DFT-r2SCAN run on Nb8As3P5 (space group Cm), +3% biaxial strain in the (001) plane finished: E_strain = 27.01 meV per atom, half-trace of the in-plane stress tensor (compression negative) = 8.546 GPa
non-SCC DFTB (tight binding) run on C (space group Fd-3m), +3% uniaxial strain along [001] finished: E_strain = 16.64 meV per atom, σ_uniaxial (tensile > 0) = 31.08 GPa
EAM (force field) run on PtCoFe2 (space group No. 25), +1.6% isotropic strain within the (001) plane (remark: doubtful: it relaxed to a cell whose proportions differ from the given one's by over 8%) finished: E_strain = 3.674 meV per atom, half-trace of the in-plane stress tensor (compression negative) = 3.164 GPa
DFT-PBE run on ZnK6S4 (space group No. 186), +1.5% strain along [11-20], no Poisson relaxation finished: E_strain = 0.835 meV per atom, σ_uniaxial (tensile > 0) = 0.587 GPa
DFT-r2SCAN run on ordered Hf0.2Ti0.8N (space group No. 87), -3% isotropic strain within the (100) plane (remark: doubtful) finished: E_strain = 38.71 meV per atom
DFT-PBEsol run on Y3Si6N11 (space group No. 100), +0.5% isotropic strain within the (001) plane finished: E_strain = 0.613 meV per atom, half-trace of the in-plane stress tensor (compression negative) = 1.806 GPa
rigid-ion Morse (force field) run on ZnNi3O4 (space group R-3m), -2% biaxial strain in the (0001) plane finished: E_strain = 9.402 meV per atom, half-trace of the in-plane stress tensor (compression negative) = -8.499 GPa
PET-OMat-S (machine-learned potential) run on alpha-AlF3, (0001) in-plane biaxial strain of +3%, no out-of-plane cell relaxation (remark: doubtful) finished: E_strain = 3.073 meV per atom, half-trace of the in-plane stress tensor (compression negative) = 2.690 GPa